Relaxed structures from a DFT study of interstitial O near the interface of SiO2 on GaN(1-100)

They can include metastable forms and reference structures, such as a clean host or a free molecule. Learned potentials proposed many of the starting structures, and made any amorphous part.

A periodic cell (Ga80H4N80O71Si35, charge +1, net moment 1 μB), relaxed in r2SCAN:
270
Lattice="12.7344 0 0 0 10.3688 0 -0.7418 0.9081 25.2844" pbc="T T T"
N 10.874 4.698 0.421
Ga 10.893 2.724 0.58
N 4.558 4.845 0.623
Ga 10.92 7.933 0.634
Ga 1.382 8.044 0.604
N 10.842 9.885 0.635
N 1.455 10.033 0.592
Ga 1.392 2.797 0.67
N 7.691 4.616 0.693
N 1.382 4.75 0.66
Ga 7.717 8.02 0.675
Ga 4.581 2.889 0.791
Ga 4.537 8.067 0.793
N 4.612 10.02 0.817
Ga 7.718 2.702 0.931
N 7.686 9.987 0.891
Ga 12.51 0.239 1.479
Ga 9.316 5.364 1.534
Ga 12.467 5.425 1.458
N 12.501 2.188 1.564
Ga 6.151 5.432 1.645
Ga 2.954 5.485 1.584
N 9.321 7.312 1.603
N 12.535 7.376 1.578
Ga 9.335 0.213 1.706
Ga 2.976 0.287 1.679
N 2.97 2.238 1.674
N 9.392 2.156 1.714
N 2.911 7.425 1.67
N 6.142 7.375 1.679
Ga 6.138 0.271 1.825
N 6.1 2.21 1.825
N 12.492 4.789 3.342
Ga 12.5 2.827 3.399
N 2.959 4.816 3.43
N 9.325 4.777 3.41
Ga 9.321 7.976 3.433
Ga 12.515 8.011 3.405
N 12.517 9.975 3.365
Ga 9.358 2.825 3.505
Ga 2.957 2.861 3.49
N 6.133 4.808 3.491
Ga 2.93 8.033 3.49
Ga 6.136 8.007 3.512
N 9.336 9.933 3.514
N 2.957 9.99 3.492
Ga 6.136 2.859 3.596
N 6.135 9.956 3.604
Ga 1.339 5.435 4.323
Ga 10.926 5.422 4.321
N 10.927 7.37 4.347
Ga 7.758 0.236 4.44
Ga 10.95 0.23 4.358
Ga 1.342 0.258 4.353
Ga 4.529 0.258 4.447
N 1.347 2.212 4.373
N 7.763 2.194 4.442
N 10.95 2.185 4.398
Ga 7.749 5.429 4.379
Ga 4.53 5.452 4.395
N 1.344 7.386 4.398
N 4.52 7.398 4.434
N 7.739 7.374 4.41
N 4.525 2.212 4.456
Ga 1.358 2.845 6.204
Ga 10.927 2.834 6.216
N 1.356 4.801 6.187
N 4.542 4.813 6.245
N 7.739 4.796 6.228
N 10.914 4.788 6.181
Ga 1.354 8.031 6.22
Ga 7.726 8.022 6.239
Ga 10.904 8.017 6.168
N 1.364 9.985 6.205
N 10.939 9.97 6.209
Ga 7.756 2.843 6.259
Ga 4.545 2.858 6.265
Ga 4.524 8.033 6.269
N 4.536 9.982 6.273
N 7.747 9.973 6.271
N 2.944 2.212 7.15
N 12.511 2.2 7.143
Ga 2.935 5.45 7.134
Ga 9.338 5.43 7.133
Ga 12.495 5.423 7.107
N 9.331 7.383 7.13
N 12.486 7.373 7.1
Ga 9.355 10.615 7.142
Ga 12.52 10.621 7.129
Ga 2.941 0.257 7.15
Ga 6.143 0.257 7.152
N 6.153 2.215 7.167
N 9.348 2.2 7.175
Ga 6.149 5.446 7.15
N 2.918 7.404 7.228
N 6.122 7.397 7.185
Ga 12.415 8.032 8.89
Ga -0.228 2.829 8.963
Ga 9.342 2.841 9.007
Ga 2.971 2.859 8.962
Ga 6.171 2.871 8.986
N -0.244 4.785 8.966
N 2.949 4.827 8.985
N 6.157 4.825 9.004
N 9.336 4.787 8.981
Ga 6.128 8.046 9.019
Ga 9.318 8.028 8.954
N -0.192 9.972 8.976
N 2.972 9.995 8.996
N 6.149 9.993 8.983
N 9.359 9.985 8.987
Ga 2.955 8.063 9.068
N 1.377 2.205 9.86
N 4.573 2.23 9.882
N 10.938 2.192 9.938
Ga 1.333 5.391 9.887
Ga 7.768 5.431 9.931
Ga 10.91 5.41 9.921
Ga 4.554 5.483 9.892
N 1.215 7.4 9.94
N 7.743 7.384 9.88
N 10.888 7.357 9.87
Ga 1.402 10.601 9.927
Ga 4.572 10.636 9.911
Ga 10.962 10.607 9.893
Ga 7.745 10.653 9.862
N 7.745 2.24 9.955
N 4.519 7.435 10.032
N 0.675 7.64 11.206
Ga 1.433 2.874 11.642
Ga 4.617 2.931 11.669
N 1.376 4.861 11.735
N 4.58 4.887 11.71
Ga 11.126 7.961 11.685
Ga 7.848 8.065 11.665
N 11.042 9.929 11.739
N 4.613 10.025 11.739
N 7.774 10.009 11.659
Ga 10.96 2.846 11.763
Ga 7.758 2.884 11.811
N 7.823 4.829 11.801
N 10.911 4.785 11.783
N 1.544 10.126 11.793
Ga 4.646 8.096 11.89
Ga 9.383 10.607 12.543
N -0.118 2.152 12.619
N 9.375 2.165 12.633
N 3.028 2.345 12.554
Ga -0.124 10.572 12.62
N 6.141 2.206 12.736
Ga 6.195 5.445 12.664
Ga 2.994 5.488 12.682
N 6.309 7.394 12.652
N 9.435 7.494 12.673
Ga 1.63 8.397 12.686
Ga 6.221 10.607 12.68
Ga 3.117 10.78 12.742
Ga -0.221 5.181 12.787
Ga 9.381 5.505 12.826
O 12.113 6.92 13.289
N 3.211 7.428 13.288
H 9.396 2.405 13.628
O 0.265 9.107 13.965
Si 2.954 2.962 14.203
O 2.842 4.544 14.196
O 6.035 4.49 14.196
O 6.126 9.602 14.205
O 9.184 9.891 14.167
H 3.006 10.292 14.185
Si 0.105 2.661 14.286
Si 5.829 2.916 14.344
O -0.237 4.218 14.329
Si 6.449 8.038 14.299
Si 9.285 8.3 14.271
O 9.404 5.186 14.621
Si 12.148 7.838 14.652
O 1.605 2.298 14.808
O 4.337 2.466 14.851
O 7.915 7.707 14.913
Si 3.773 7.481 15.035
O 11.853 1.649 15.076
O 5.353 7.123 15.056
O 10.633 8.053 15.124
O 6.762 2.235 15.433
O 3.759 8.939 15.768
O 0.137 7.157 15.89
O 2.977 6.445 15.974
Si 9.373 4.66 16.144
O 10.232 3.286 16.189
Si 11.304 2.159 16.521
O 7.916 4.185 16.656
Si 7.271 2.729 16.889
O 8.175 1.458 17.239
O 10.711 0.895 17.316
O -0.2 2.819 17.32
O 9.894 5.678 17.291
Si 3.957 9.197 17.374
Si 0.17 7.503 17.497
O 0.518 9.085 17.516
Si 2.89 6.413 17.61
O 2.852 10.332 17.711
O 5.359 9.65 18.048
O 6.223 2.935 18.085
O 1.34 6.54 18.06
O 3.683 7.749 18.071
Si 9.358 1.032 18.205
O 3.541 5.096 18.269
O 11.559 7.28 18.333
Si 1.461 9.992 18.468
Si 10.196 6.47 18.67
Si 0.392 2.525 18.797
O 0.727 0.958 18.93
O 9.031 10.007 18.868
O 1.684 3.426 18.952
O 8.973 7.457 19.066
O 9.558 2.26 19.243
Si 3.11 3.974 19.377
O 4.141 2.746 19.486
Si 5.735 2.519 19.565
O 1.824 9.061 19.712
Si 5.68 9.815 19.659
Si 8.585 8.819 19.846
O 6.091 0.988 19.907
O 12.052 2.924 19.921
O 10.453 5.559 19.998
O 6.971 8.908 20.079
Si 10.637 2.365 20.453
O 4.34 9.507 20.544
O 6.413 3.392 20.754
O 3.031 4.622 20.849
Si 2.92 8.751 20.844
O 10.858 0.852 20.941
O 3.255 7.186 20.868
O 8.145 5.326 21.167
O 5.416 5.764 21.205
O 9.464 8.98 21.215
Si 9.738 5.03 21.36
O 10.038 3.438 21.497
Si 6.666 4.776 21.544
Si 3.817 5.847 21.522
O 12.081 8.953 21.778
Si 10.72 9.853 21.794
O 2.086 9.115 22.17
O 10.328 5.705 22.742
Si 0.597 9.267 22.796
O 3.441 5.802 23.107
O 0.316 10.856 23.105
O 6.674 4.681 23.167
O 10.521 10.394 23.301
O 2.625 0.9 23.833
O 8.207 11.04 23.811
O 8.253 6.61 23.946
O 5.422 11.083 23.874
Si 9.858 6.452 24.108
O 5.608 6.824 24.114
Si 1.087 1.287 24.248
Si 6.878 5.86 24.245
O 0.548 8.411 24.162
Si 9.743 1.024 24.268
O 10.097 2.588 24.353
O 0.772 2.85 24.354
Si 4.016 6.632 24.357
O 10.437 7.91 24.36
Si 6.857 1.175 24.53
Si 4.025 1.312 24.489
O 4.074 2.908 24.534
O 3.461 8.114 24.512
H 7.008 8.734 24.451
O 6.96 2.747 24.652
H 0.673 6.002 24.979

A periodic cell (Ga80H4N80O71Si35, charge +1, net moment 1 μB), relaxed in r2SCAN:
270
Lattice="12.7344 0 0 0 10.3688 0 -0.7418 0.9081 25.2844" pbc="T T T"
N 10.889 4.7 0.414
Ga 10.909 2.727 0.578
N 4.574 4.847 0.628
Ga 10.938 7.936 0.635
Ga 1.396 8.047 0.607
N 10.857 9.889 0.638
N 1.469 10.036 0.595
Ga 1.407 2.799 0.671
N 7.708 4.62 0.69
N 1.397 4.752 0.659
Ga 7.744 8.023 0.674
Ga 4.597 2.89 0.791
Ga 4.554 8.069 0.796
N 4.627 10.022 0.82
Ga 7.736 2.706 0.928
N 7.705 9.991 0.891
Ga 12.524 0.241 1.482
Ga 9.335 5.367 1.532
Ga 12.481 5.426 1.455
N 12.515 2.191 1.564
Ga 6.171 5.435 1.642
Ga 2.968 5.486 1.584
N 9.345 7.316 1.614
N 12.549 7.378 1.583
Ga 9.352 0.215 1.71
Ga 2.991 0.289 1.681
N 2.985 2.239 1.674
N 9.409 2.159 1.714
N 2.924 7.427 1.67
N 6.168 7.378 1.67
Ga 6.156 0.274 1.823
N 6.118 2.212 1.822
N 12.507 4.79 3.34
Ga 12.514 2.828 3.4
N 2.974 4.817 3.428
N 9.348 4.78 3.408
Ga 9.356 7.978 3.447
Ga 12.533 8.013 3.411
N 12.533 9.977 3.369
Ga 9.376 2.828 3.505
Ga 2.972 2.861 3.489
N 6.16 4.809 3.485
Ga 2.948 8.033 3.49
Ga 6.174 8.01 3.5
N 9.358 9.935 3.518
N 2.973 9.99 3.495
Ga 6.158 2.861 3.592
N 6.16 9.958 3.602
Ga 1.353 5.435 4.32
Ga 10.945 5.426 4.324
Ga 7.78 0.238 4.443
Ga 10.969 0.23 4.368
Ga 1.358 0.257 4.356
Ga 4.55 0.26 4.44
N 1.361 2.212 4.372
N 4.544 2.212 4.446
N 7.782 2.196 4.443
N 10.965 2.186 4.403
Ga 7.773 5.432 4.377
Ga 4.555 5.451 4.38
N 1.358 7.386 4.402
N 4.556 7.396 4.399
N 7.773 7.376 4.416
N 10.959 7.375 4.381
Ga 1.367 2.843 6.203
Ga 10.942 2.838 6.22
N 1.364 4.8 6.184
N 4.571 4.806 6.224
N 7.765 4.799 6.225
N 10.93 4.794 6.182
Ga 1.376 8.027 6.226
Ga 4.579 8.034 6.222
Ga 7.77 8.025 6.245
Ga 10.955 8.019 6.214
N 1.375 9.98 6.21
N 10.957 9.971 6.224
Ga 7.773 2.846 6.259
Ga 4.564 2.855 6.255
N 4.561 9.982 6.264
N 7.772 9.976 6.277
N 2.959 2.204 7.133
N 12.521 2.193 7.143
Ga 2.962 5.438 7.104
Ga 6.17 5.446 7.138
Ga 9.357 5.433 7.138
Ga 12.508 5.434 7.112
N 2.984 7.39 7.138
Ga -0.198 10.613 7.144
Ga 2.96 10.623 7.138
Ga 6.162 0.26 7.151
N 6.169 2.216 7.163
N 9.362 2.205 7.185
N -0.199 7.388 7.193
N 6.164 7.399 7.166
N 9.375 7.387 7.166
Ga 9.373 10.619 7.154
Ga 2.983 2.839 8.947
N 2.978 4.795 8.947
Ga 3.058 8.043 8.948
Ga -0.233 2.819 8.961
Ga 6.17 2.872 8.983
Ga 9.339 2.853 9.014
N 6.168 4.826 8.987
N 9.342 4.804 8.989
N 12.469 4.775 8.952
Ga -0.218 8.048 9.02
Ga 9.362 8.035 8.986
Ga 6.166 8.052 9
N -0.193 9.985 9.005
N 2.979 9.979 8.98
N 6.159 10 8.982
N 9.366 9.988 9.006
N 1.379 2.192 9.841
Ga 1.352 5.332 9.819
N 4.575 2.224 9.88
Ga 7.761 5.438 9.929
Ga 10.913 5.41 9.939
Ga 4.562 5.495 9.865
N 1.428 7.326 9.853
N 7.774 7.393 9.89
Ga 1.414 10.593 9.929
Ga 4.569 10.63 9.91
Ga 10.956 10.621 9.913
Ga 7.742 10.662 9.874
N 7.742 2.247 9.961
N 10.93 2.202 9.951
N 4.58 7.446 9.983
N 10.963 7.372 9.98
N 1.86 7.317 11.164
Ga 1.376 2.86 11.624
Ga 4.561 2.956 11.658
N 1.27 4.807 11.669
N 4.524 4.913 11.681
Ga 7.743 8.081 11.674
N 4.547 10.028 11.739
N 7.722 10.025 11.68
Ga 7.697 2.893 11.816
Ga 10.911 2.86 11.775
N 7.755 4.835 11.793
N 10.834 4.801 11.795
Ga 10.867 8.018 11.767
N 10.973 9.951 11.771
N 1.458 10.133 11.8
Ga 4.547 8.092 11.883
N 2.975 2.36 12.539
Ga 2.883 5.621 12.536
N -0.176 2.171 12.625
Ga 9.31 10.638 12.587
N 6.08 2.221 12.739
N 9.32 2.19 12.653
Ga -0.276 5.211 12.732
Ga 6.118 5.464 12.655
N 6.232 7.41 12.667
N 9.301 7.481 12.714
Ga 1.605 8.433 12.701
Ga -0.184 10.6 12.657
Ga 6.144 10.619 12.686
Ga 9.287 5.48 12.835
Ga 3.057 10.803 12.751
O 12.18 7.065 13.103
N 3.183 7.489 13.378
H 9.35 2.448 13.643
O 0.214 9.195 14.011
O 2.772 4.643 14.064
Si 2.894 3.069 14.153
O 6.048 4.511 14.193
O 6.093 9.621 14.215
O 9.18 9.888 14.205
H 2.96 10.335 14.203
Si 0.049 2.73 14.278
Si 5.775 2.948 14.345
O -0.324 4.286 14.297
Si 6.39 8.053 14.32
Si 9.217 8.295 14.305
O 9.339 5.174 14.624
Si 12.136 7.873 14.594
O 1.555 2.414 14.796
O 4.262 2.581 14.839
O 7.853 7.727 14.958
O 11.82 1.702 15.075
O 5.326 7.135 15.104
Si 3.741 7.479 15.073
O 10.607 7.97 15.06
O 6.667 2.223 15.444
O 0.13 7.157 15.812
O 3.718 8.935 15.816
O 2.981 6.412 16.011
Si 9.307 4.655 16.149
O 10.193 3.302 16.213
Si 11.271 2.175 16.531
O 7.853 4.165 16.648
Si 7.211 2.709 16.889
O 8.141 1.452 17.223
O 10.675 0.893 17.298
O -0.236 2.825 17.34
O 9.809 5.689 17.285
Si 0.15 7.48 17.436
Si 3.925 9.185 17.414
O 0.521 9.056 17.485
Si 2.865 6.394 17.636
O 2.832 10.331 17.766
O 1.294 6.505 18.026
O 6.187 2.907 18.105
O 3.634 7.739 18.114
O 5.338 9.629 18.074
Si 9.326 1.038 18.194
O 3.507 5.083 18.317
O 11.526 7.27 18.255
Si 1.424 9.966 18.476
Si 10.164 6.48 18.649
Si 0.363 2.501 18.81
O 0.657 0.922 18.92
O 8.994 10.027 18.884
O 1.675 3.369 18.971
O 8.96 7.479 19.061
O 9.543 2.271 19.224
Si 3.082 3.952 19.415
O 4.129 2.74 19.542
Si 5.721 2.504 19.595
O 1.773 9.036 19.727
Si 5.656 9.8 19.682
O 6.068 0.972 19.938
O 12.035 2.916 19.939
Si 8.564 8.828 19.858
O 10.437 5.577 19.98
O 6.952 8.899 20.104
Si 10.606 2.372 20.449
O 4.308 9.487 20.553
O 6.427 3.381 20.764
Si 2.887 8.732 20.847
O 10.812 0.861 20.949
O 2.982 4.604 20.884
O 3.221 7.167 20.882
O 8.126 5.351 21.157
O 5.385 5.736 21.202
O 9.451 8.981 21.223
Si 9.721 5.05 21.345
O 10.004 3.455 21.481
Si 6.656 4.776 21.543
Si 3.789 5.83 21.536
O 12.071 8.966 21.775
Si 10.705 9.857 21.798
O 2.072 9.11 22.179
O 10.325 5.717 22.724
Si 0.584 9.272 22.8
O 3.438 5.796 23.125
O 0.319 10.864 23.11
O 6.676 4.688 23.166
O 10.529 10.391 23.31
O 2.636 0.898 23.835
O 8.22 11.046 23.809
O 8.262 6.614 23.941
O 5.436 11.084 23.877
Si 9.867 6.456 24.101
O 5.616 6.831 24.114
Si 1.1 1.289 24.249
Si 6.887 5.866 24.243
O 0.534 8.416 24.167
Si 9.756 1.028 24.272
O 10.113 2.591 24.351
O 0.787 2.852 24.355
Si 4.026 6.635 24.363
O 10.444 7.913 24.359
Si 6.871 1.179 24.53
Si 4.037 1.312 24.49
O 4.085 2.908 24.534
O 3.467 8.116 24.517
H 7.05 8.734 24.452
O 6.973 2.752 24.65
H 0.688 6.002 24.978

A periodic cell (Ga80H4N80O71Si35, charge +1, net moment 1 μB), relaxed in r2SCAN:
270
Lattice="12.7344 0 0 0 10.3688 0 -0.7418 0.9081 25.2844" pbc="T T T"
N 10.887 4.696 0.431
Ga 10.905 2.722 0.588
N 4.569 4.839 0.622
Ga 10.932 7.928 0.636
Ga 1.392 8.039 0.611
N 10.855 9.881 0.629
N 1.466 10.028 0.594
Ga 1.403 2.792 0.671
N 7.707 4.608 0.701
N 1.392 4.745 0.663
Ga 7.741 8.012 0.675
Ga 4.593 2.883 0.791
Ga 4.549 8.062 0.792
N 4.622 10.015 0.815
Ga 7.734 2.695 0.937
N 7.7 9.98 0.89
Ga 12.52 0.234 1.479
Ga 9.332 5.36 1.546
Ga 12.48 5.421 1.467
N 12.513 2.184 1.567
Ga 6.166 5.427 1.644
Ga 2.966 5.479 1.585
N 9.342 7.307 1.617
N 12.544 7.372 1.583
Ga 9.35 0.206 1.706
Ga 2.988 0.283 1.679
N 2.981 2.233 1.673
N 9.406 2.15 1.722
N 2.922 7.42 1.669
N 6.161 7.37 1.668
Ga 6.15 0.265 1.82
N 6.112 2.204 1.824
N 12.505 4.785 3.348
Ga 12.511 2.823 3.402
N 2.971 4.811 3.431
N 9.347 4.773 3.42
Ga 9.35 7.971 3.448
Ga 12.529 8.008 3.41
N 12.527 9.972 3.364
Ga 9.373 2.822 3.511
Ga 2.967 2.857 3.49
N 6.152 4.803 3.49
Ga 2.943 8.027 3.49
Ga 6.161 8.002 3.498
N 9.353 9.928 3.514
N 2.968 9.984 3.491
Ga 6.15 2.854 3.594
N 6.15 9.95 3.597
Ga 1.351 5.432 4.328
Ga 10.946 5.421 4.336
Ga 7.771 0.232 4.433
Ga 10.963 0.226 4.362
Ga 1.352 0.253 4.352
Ga 4.543 0.253 4.438
N 1.357 2.208 4.373
N 4.538 2.206 4.45
N 7.776 2.19 4.442
N 10.964 2.182 4.407
Ga 4.547 5.445 4.39
Ga 7.767 5.424 4.381
N 1.355 7.382 4.4
N 4.546 7.39 4.408
N 7.761 7.368 4.404
N 10.956 7.37 4.378
Ga 1.364 2.843 6.203
Ga 10.943 2.837 6.224
N 1.363 4.798 6.191
N 4.561 4.802 6.238
N 7.762 4.791 6.232
N 10.939 4.792 6.199
Ga 1.372 8.026 6.224
Ga 4.558 8.026 6.236
Ga 7.753 8.018 6.228
Ga 10.952 8.016 6.21
N 1.368 9.981 6.202
N 10.949 9.97 6.213
Ga 4.556 2.85 6.259
Ga 7.767 2.839 6.257
N 4.551 9.975 6.26
N 7.758 9.969 6.262
N 2.952 2.207 7.139
Ga 2.952 5.438 7.125
Ga 6.166 5.436 7.143
Ga 9.358 5.428 7.143
Ga 12.518 5.437 7.135
N 9.357 7.378 7.128
Ga -0.207 10.615 7.133
Ga 2.952 10.623 7.132
Ga 6.153 10.618 7.143
Ga 9.359 10.618 7.133
N 6.164 2.205 7.161
N 9.358 2.204 7.179
N 12.521 2.202 7.154
N -0.2 7.388 7.185
N 2.963 7.389 7.162
N 6.152 7.387 7.16
Ga 9.345 8.031 8.934
Ga -0.221 2.857 8.968
Ga 2.969 2.852 8.952
Ga 6.17 2.855 8.981
Ga 9.34 2.852 9.008
N -0.221 4.811 8.997
N 2.952 4.806 8.976
N 6.173 4.808 8.998
N 9.358 4.8 9.004
Ga -0.182 8.029 9.019
Ga 2.987 8.038 8.987
Ga 6.149 8.031 8.989
N -0.209 9.978 8.98
N 2.963 9.984 8.967
N 6.148 9.979 8.974
N 9.345 9.987 8.974
N 1.373 2.197 9.852
N 4.569 2.202 9.863
N 10.937 2.224 9.937
Ga 7.773 5.425 9.932
Ga 1.369 5.456 9.909
Ga 4.557 5.453 9.87
N 7.768 7.378 9.868
N 10.923 7.378 9.89
Ga 1.385 10.609 9.887
Ga 4.553 10.612 9.885
Ga 7.734 10.64 9.863
Ga 10.936 10.644 9.866
N 7.745 2.228 9.954
Ga 10.934 5.422 9.955
N 1.439 7.405 9.995
N 4.553 7.405 9.964
Ga 1.396 2.829 11.639
Ga 10.802 8.1 11.645
Ga 4.566 2.865 11.657
N 1.351 4.824 11.746
N 4.553 4.823 11.685
Ga 7.758 8.051 11.652
N 1.41 9.975 11.721
N 4.534 9.976 11.709
N 7.712 9.995 11.671
N 10.904 10.012 11.697
Ga 10.936 2.812 11.781
Ga 7.714 2.864 11.805
N 7.799 4.806 11.807
N 10.916 4.791 11.837
Ga 4.594 8.042 11.819
Ga 1.608 8.074 11.843
N -0.193 7.559 12.411
N 2.975 2.242 12.532
N -0.151 2.085 12.63
Ga 6.147 5.399 12.647
N 6.239 7.352 12.612
Ga 9.29 10.624 12.597
N 6.101 2.17 12.722
N 9.328 2.177 12.661
Ga 2.987 5.413 12.684
N 9.329 7.447 12.698
Ga -0.211 10.47 12.654
Ga 2.984 10.639 12.711
Ga 6.126 10.575 12.659
Ga -0.208 5.051 12.84
Ga 9.344 5.451 12.851
N 3.083 7.383 13.085
H 9.347 2.454 13.645
O -0.273 6.869 13.624
Si 2.919 2.858 14.185
O 2.829 4.446 14.186
O 5.992 4.452 14.186
O -0.259 9.377 14.172
O 6.045 9.563 14.18
O 9.146 9.816 14.195
H 2.87 10.256 14.171
Si 0.071 2.576 14.305
Si 5.791 2.875 14.332
Si 6.309 7.989 14.258
Si 9.149 8.225 14.3
O -0.227 4.147 14.386
O 9.489 5.1 14.634
O 1.572 2.197 14.803
O 4.312 2.38 14.831
O 5.142 7.092 14.933
Si 3.573 7.529 14.908
O 7.76 7.633 14.901
Si 12 8.036 14.875
O 11.74 1.669 15.105
O 10.443 7.812 15.162
O 6.747 2.224 15.419
O 3.668 8.967 15.689
O 2.738 6.533 15.872
O 0.01 7.385 16.093
Si 9.433 4.686 16.196
O 10.381 3.404 16.448
Si 11.37 2.17 16.606
O 7.963 4.172 16.606
Si 7.297 2.732 16.853
O 8.224 1.468 17.174
O 0.014 2.655 17.28
O 9.844 5.787 17.313
Si 3.892 9.212 17.302
O 10.75 0.953 17.451
Si 2.769 6.468 17.522
Si 0.077 7.656 17.698
O 0.352 9.25 17.743
O 2.778 10.335 17.661
O 3.652 7.748 17.965
O 5.28 9.672 18.017
O 6.272 2.975 18.058
O 3.427 5.128 18.131
O 1.278 6.663 18.13
Si 9.326 1.018 18.226
O 11.474 7.361 18.513
Si 1.466 10.071 18.573
Si 10.13 6.486 18.745
Si 0.423 2.558 18.843
O 8.998 9.941 18.779
O 1.59 3.595 19.092
O 0.901 1.062 19.181
O 8.875 7.414 19.168
O 4.099 2.794 19.318
Si 3.093 4.052 19.315
O 9.384 2.176 19.357
Si 5.691 2.569 19.504
Si 5.633 9.864 19.622
O 1.873 9.056 19.726
O 6.042 1.039 19.841
O 11.904 2.951 19.757
Si 8.535 8.837 19.849
O 10.424 5.516 20.017
O 6.926 8.972 20.064
Si 10.584 2.337 20.441
O 4.332 9.579 20.564
O 6.304 3.438 20.732
O 3.178 4.672 20.793
O 10.933 0.842 20.908
O 3.317 7.232 20.881
Si 2.944 8.783 20.881
O 8.161 5.256 21.212
O 5.5 5.869 21.225
O 9.436 9.044 21.198
Si 9.752 4.986 21.398
O 10.069 3.399 21.537
Si 3.898 5.899 21.517
Si 6.658 4.779 21.558
O 12.072 8.939 21.785
Si 10.726 9.862 21.779
O 2.081 9.114 22.193
O 10.356 5.682 22.761
Si 0.587 9.257 22.808
O 3.488 5.806 23.092
O 0.316 10.846 23.117
O 6.628 4.667 23.182
O 10.525 10.416 23.279
O 2.633 0.897 23.831
O 8.215 11.039 23.807
O 8.264 6.569 23.931
O 5.433 11.079 23.876
Si 9.869 6.439 24.117
O 5.628 6.838 24.143
O 0.536 8.398 24.172
Si 9.751 1.027 24.266
Si 1.096 1.281 24.251
Si 6.881 5.846 24.253
O 10.101 2.591 24.36
O 0.779 2.844 24.355
Si 4.035 6.63 24.36
O 10.425 7.908 24.357
Si 6.868 1.17 24.532
Si 4.034 1.308 24.488
O 4.084 2.903 24.534
O 3.465 8.108 24.511
H 7.073 8.724 24.453
O 6.977 2.742 24.658
H 0.679 6 24.984
